Simulation summary

PET-OMat-S (machine-learned potential) run on trigonal CaMg₂P₂ [P3̄m1] finished: formation energy per atom = -0.97 eV per atom
MACE-MPA-0 (machine-learned potential) run on orthorhombic RbKIn₂PbSn [Imm2] finished: atomic volume = 37.0 Å3/atom